CrPdSbO6 (space group P4_2nm)
functional: r2SCAN+U
vibrational free energy (50 K): 77 meV/atom
vibrational free energy (100 K): 76 meV/atom
vibrational free energy (200 K): 70 meV/atom
vibrational free energy (298 K): 57 meV/atom
vibrational free energy (600 K): -16 meV/atom
vibrational free energy (1000 K): -167 meV/atom

ordered Sr0.2Ca0.8O (space group C2/m), at a temperature of 300 K
functional: r2SCAN meta-GGA
lattice thermal conductivity (a): 7.7 W/(m K)
lattice thermal conductivity (b): 9.6 W/(m K)
lattice thermal conductivity (c): 6.8 W/(m K)

BaAg2Sn2 (space group I4/mmm)
functional: r2SCAN meta-GGA
rms displacement at 298 K (Ba, c): 0.134 Å
rms displacement at 298 K (Ba, perpendicular to c): 0.103 Å
rms displacement at 298 K (Ag, c): 0.134 Å
rms displacement at 298 K (Ag, perpendicular to c): 0.173 Å
rms displacement at 298 K (Sn, c): 0.150 Å
rms displacement at 298 K (Sn, perpendicular to c): 0.134 Å

WDyO4Cl (space group C2/m)
functional: r2SCAN meta-GGA
remark: without LO-TO splitting
highest zone-center phonon frequency: 1003 cm⁻¹